According to r2SCAN meta-GGA, an O atom (bonded to 2 In, 1 Ga and 1 Zn; 3.72 Å from the defect) at interstitial H (charge +1; as a hydroxyl; nearest metals Zn at 2.4 Å, Ga at 2.5 Å, Ga at 2.6 Å, In at 2.8 Å and In at 3.0 Å) in reduced-density amorphous InGaZnO4 (ρ = 4.75 g cm⁻³) (remark: not checked against measurements; a learned potential made the glass; includes a lasting rearrangement of the glass; without the cell's charged background, about 0.2 eV higher per unit of positive charge; with the core hole its sign may differ) has an initial-state O 1s binding-energy shift (relative to its element's mean in the defect-free film) of 0.97 eV and an initial-state O 1s binding-energy shift (relative to the same atom without the defect) of 0.25 eV.

According to rev-vdW-DF2//r²SCAN+rVV10, the reaction OH* + aniline → NHPh* + H2O on GaN(0001) with 0.75 ML OH + 0.25 ML H2O on the surface Ga atoms (1.05 nm² cell) (remark: not checked against measurements; other bonds change too; the polar slab has an unscreened field; the slab has a lower form) has a reaction energy (from the separated reactants to the adsorbed products) of -0.18 eV, a reaction energy (from the separated reactants to the separated products) of 0.52 eV and a desorption energy of the gaseous product of 0.71 eV.

At the r²SCAN+rVV10 level, the reaction Hf* + 4 F* + 2 Hacac(g) → Hf vacancy + HfF2(acac)2(g) + 2 HF(g) at a top Hf atom (originally bonded to 6 F) on HfF4(100) (1.52 nm² cell) (remark: this method missed its lab check on which materials etch) shows an overall reaction energy per atom removed of 3.07 eV.

According to r²SCAN-D4//ωB97X-D3(BJ), the product complex of the vapor-phase ligand redistribution Ga(C2H5)3 + AlH3 → GaH(C2H5)2 + AlH2(C2H5) (singlet) (remark: not checked against measurements) has an enthalpy at 298 K relative to the separated reactants of -146.7 kJ/mol.

At the r2SCAN meta-GGA level, wz-AlN:Zn,Hf with 8.33% Zn and 8.33% Hf as percentages of all cation sites ((0001) film at -3% biaxial strain, one quasi-random Al40Zn4Hf4N48 cell) (remark: the same calculation in HSE06 missed its lab check) shows a theoretical band gap (counting any defect levels) of 2.9 eV.

According to transition-state theory with Eckart tunneling on PW6B95-D3(BJ)//ωB97X-D3(BJ), the reaction In(CH3)3(g) + SiHCl3(g) → In(SiCl3)(CH3)2(g) + CH4(g) (remark: not checked against measurements) has a log10 of the rate constant in cm³ molecule⁻¹ s⁻¹ (100 °C, high-pressure limit) of -31.5, a log10 of the rate constant in cm³ molecule⁻¹ s⁻¹ (200 °C, high-pressure limit) of -28.2, a log10 of the rate constant in cm³ molecule⁻¹ s⁻¹ (300 °C, high-pressure limit) of -25.9 and a log10 of the rate constant in cm³ molecule⁻¹ s⁻¹ (400 °C, high-pressure limit) of -24.2.

At the scalar-relativistic PBE0 level, the isolated neutral O–Ta diatomic system (lowest electronic state found, relative to the separate atoms) (remark: not checked against measurements; lacks spin-orbit coupling, which matters here) shows an interaction energy (0.8 Å apart) of 142.8 eV, an interaction energy (0.9 Å apart) of 79.25 eV, an interaction energy (1 Å apart) of 43.13 eV, an interaction energy (1.1 Å apart) of 21.83 eV, an interaction energy (1.2 Å apart) of 8.644 eV and an interaction energy (1.3 Å apart) of 0.577 eV.

At the HSE06 on r²SCAN geometries level, an O atom (bonded to 3 In; 3.28 Å from the defect) at an O vacancy (charge 0; the missing O was bonded to 4 In; nearest metals In at 1.6 Å, In at 2.1 Å, In at 2.1 Å and In at 2.7 Å) in amorphous In2O3 (remark: such values missed their lab check; a learned potential made the glass; it may ionize in a larger cell) shows a quadrupole coupling C_Q of ¹⁷O of 5.82 MHz.

At the transition-state theory on optB88-vdW//r²SCAN+rVV10 level, the reaction [C4H7O]* + HfCl4 → Cl* + [C4H7O]HfCl3* at a full inhibitor layer of butanal (bound by butanal → C4H7O* + ½ H2; 6.1 per nm²), less one molecule per cell, on bare Co(0001) surface (1.47 nm² cell, gas at 10 Pa) (remark: not checked against measurements; from a constrained structure, not a true saddle; the reference layer relaxed to a lower form; the top may be a constrained point on the way into the layer; with estimated vibrations) shows a Arrhenius activation energy of the reaction from the adsorbed state (250 °C) of 0.78 eV, a log10 of the rate constant of the reaction from the adsorbed state in s⁻¹ (250 °C) of 4.9, a log10 of the reverse rate constant in s⁻¹ (250 °C) of -0.9 and a log10 of the forward rate per site in s⁻¹, ignoring the reverse reaction (250 °C) of -5.5.

According to r²SCAN+rVV10, the etch step (*O)3Si(CH3) + HF(g) + H2O(g) → (*O)2SiF(CH3) + *OH + H2O(g) (HF breaking the Si-O back bond, with H2O as the proton's relay) on amorphous SiO2 with 4.1 × 10¹⁴ Si-CH3 groups/cm² (at the Si that starts bonded to O at 1.62, O at 1.64, O at 1.67 and C at 1.85 Å, whose 1.62 Å bond breaks, 1.45 nm² cell) (remark: not checked against measurements; a better way to the gas may need less; may include the release of crowding strain; one patch of a glass that a learned potential made; one site of one small amorphous model) has a desorption energy of the gaseous product of 0.58 eV.

According to r²SCAN+rVV10//rev-vdW-DF2, the reaction Rh(hfac)* + H* → Rh* + Hhfac* on Rh(211) (Hhfac: hexafluoroacetylacetone (enol), hfac: hexafluoroacetylacetonate) (remark: the same calculation in rev-vdW-DF2 missed its lab check; the saddle is only one stage's, and another may be higher; DFT didn't follow the whole path; the slab's lower magnetic state isn't used) has an activation barrier from the separately adsorbed reactants of 1.16 eV.

According to r2SCAN meta-GGA, a Zn atom (with a share of the trapped electrons; neighbours O at 1.94, 1.98 and 2.02 Å; nearest metal In at 2.80 Å; 2.51 Å from the defect) at interstitial H (charge -1; as a hydroxyl; nearest metals In at 2.3 Å, Zn at 2.4 Å, In at 2.5 Å, Zn at 2.5 Å and In at 2.7 Å) in amorphous multicomponent oxide with In, Ga and Zn cations in a mole ratio of 4:1:1 (remark: not checked against measurements; a learned potential made the glass; it may ionize in a larger cell; metals trap two of the electrons, and in HSE06 such forms are almost never as stable as charge +1; without the cell's charged background, about 0.2 eV higher per unit of positive charge; with the core hole its sign may differ) has an initial-state Zn 1s binding-energy shift (relative to its element's mean in the defect-free film) of 0.36 eV and an initial-state Zn 1s binding-energy shift (relative to the same atom without the defect) of 0.42 eV.

According to PBE0-D3(BJ)//ωB97X-D3(BJ), the H-loss channel forming SiH2(OAc)⁻ in DEA to gaseous SiH3(OAc) (remark: not checked against measurements) has a thermochemical threshold energy at 0 K of 2.14 eV.

According to r²SCAN+rVV10, Sb2 cluster adsorbed on the bare TiN(111) surface with Ti termination (lowest form found, unreacted with the surface) (remark: this method missed its lab check; the slab's magnetism may be an artefact) has a binding energy per atom against isolated adatoms (positive if bound) of 0.01 eV, an energy to detach one atom as an isolated adatom of 0.01 eV and a binding energy per atom against free atoms (positive if bound) of 4.83 eV.

According to transition-state theory on rev-vdW-DF2//r²SCAN+rVV10, the reaction HfCp2Cl2 → HfC10H8Cl* + H* + H* + Cl* (in which further bonds part too; HfCp2Cl2 = dichlorobis(cyclopentadienyl)hafnium) on bare W(110) surface (1.13 nm² cell, gas at 10 Pa) (remark: this method missed its lab check on sticking probabilities; other bonds change too; the saddle covers only part of the step; the saddle may be that of another motion; with estimated vibrations) has a log10 of the reverse rate constant in s⁻¹ (250 °C) of -20.2 and a log10 of the reaction probability per collision (250 °C) of 0.0.

According to DFT (PBEsol), substitutional As on the Si sublattice at the Σ5 (210)/[001] STGB in fluorite NiSi2 (one solute atom per 1.30 nm²) (remark: not checked against measurements) has a segregation energy from a substitutional site in bulk NiSi2 (negative if bound) (most stable site) of -0.56 eV.

According to r²SCAN+rVV10, freestanding BiOCl monolayer with one O vacancy has a most stable charge with Fermi level in mid gap of 2 e.

At the PBEsol ΔSCF on r²SCAN+rVV10 geometries level, a surface N atom (bonded to 2 H and Si, and to Hf of the adsorbate; 0.1 Å above the adsorbate-free surface's top heavy atom) beside intact adsorbed Hf(OMe)4 on amorphous Si3N4 bearing 4.3 NH2 groups and 4.3 NH groups per square nanometer (coverage 0.86 per nm²) (remark: its lab check passed, but had no case like this; one small patch, and a learned potential made the glass; the surface is metastable, as it has a lower form) shows a core-level N 1s binding energy (from the vacuum level of the adsorbate-free surface, calibrated to one measured line) of 403.35 eV and a core-level N 1s binding-energy shift (relative to the substrate's own line) of 2.19 eV.

According to B3LYP-D4/C-PCM with no outer waters, aqueous [Hg(NH3)3(H2O)2]²⁺ (trigonal bipyramidal, singlet) has a shortest bond length from Hg to ammonia of 2.211 Å, a longest bond length from Hg to ammonia of 2.326 Å, a shortest bond length from Hg to water of 2.699 Å and a longest bond length from Hg to water of 2.705 Å.

According to ωB97M(2) with measured sublimation enthalpies, the reaction Ru(CH3)Cp(CO)2(g) + (CH3)3CNH2(g) → Ru(s) + 9/2 C2H4(g) + HCN(g) + 2 CO(g) (remark: the same calculation in ωB97M-V missed its lab check) has a reaction enthalpy at 298 K of 5.42 eV.

At the HSE06-D3//r²SCAN+rVV10 level, NO adsorbed on Si(111), with one H on each top Si atom (coverage 0.87 per nm², reacted: its N on 2 Si, inserted into a surface bond, and in the surface 1 Si-Si bond opened) (remark: not checked against measurements; other products may be lower) shows a reactive adsorption energy from the gas (negative if exothermic) of -0.28 eV.

At the RPBE ΔSCF on r²SCAN+rVV10 geometries level, a C atom (bonded to 3 H and Si; one of 2 alike) of gaseous dichlorodimethylsilane (SiMe2Cl2) (isolated molecule) shows a core-level C 1s binding energy (from the vacuum level, calibrated to one measured line) of 290.48 eV and a core-level C 1s binding-energy shift (relative to C bonded to 4 H in gaseous CH4) of -0.36 eV.

At the HSE06-D3(BJ)//r²SCAN+rVV10 level, the reaction O-SiMe3* + Al2Me6 → O-Al2Me5* + SiMe4 (inhibitor's displacement; following O-H* + SiMe3(NMe2) → O-SiMe3* + HNMe2; the grafted Si is bonded to one O of the surface) on hydroxylated α-Al2O3(0001), with 15.3 bridging OH per nm² (1.37 nm² cell) (remark: not checked against measurements; a higher saddle may lie on the way; a lower path may exist; crowded by its periodic images; other bonds change too) shows an activation barrier (from the adsorbed state) of 2.58 eV, a transition-state energy (relative to the separated reactants) of 1.70 eV, a reverse barrier (from the adsorbed products) of 3.13 eV and an overall barrier (largest rise from any state to a later one, desorption included) of 2.58 eV.

According to CCSD(T)//PBE0-D3(BJ), the gas-phase reaction ZnEtCl → ZnHCl + C2H4 (remark: not checked against measurements) has a reaction enthalpy at 298 K of 113.3 kJ/mol.